Simulation summary

| Formula | Symmetry | Functional | Hole mass (harmonic mean over directions) [m_e] |
|---|---|---|---|
| BaSrAs4O12 | P2/m | DFT (PBE) | 3.040 |